Simulation summary

Task: estimate the HISS + transition-state theory with a kT/h prefactor result for the Si dangling bond with one Ge, one O and one Si neighbour near the interface of HfO₂/SiO₂ on (001)-oriented Si₀.₇₅Ge₀.₂₅ strained to Si (0.6 Å into the Si0.75Ge0.25 from interface 1, the upper (001) face of Si0.75Ge0.25 against SiO2, total charge -1, reaction: Si-H → H in one of that atom's back bonds) (remark: one path at one site in one model; a carrier stays in the bands, so the reacting atoms have another charge; the same calculation in HSE06 missed its lab check).
Answer: lg(kf/s⁻¹), ZPE-corrected, at 125 °C -17.4 and lg(kf/s⁻¹), ZPE-corrected, at 400 °C -4.8